compound & symmetry & system & method & shortest Br-Mo interatomic distance [Å] & shortest Br-N interatomic distance [Å] & distance from Br to the nearest ideal N lattice site (vacant) [Å] \\
\hline
MoN (molybdenum mononitride) & Pnma & Br$_{i}$, minimum-energy configuration, Br_N plus kicked-out N, Br coordination 6 Mo + 8 N, off-lattice host N & r2SCAN meta-GGA & 2.41 & 2.72 & 0.02 \\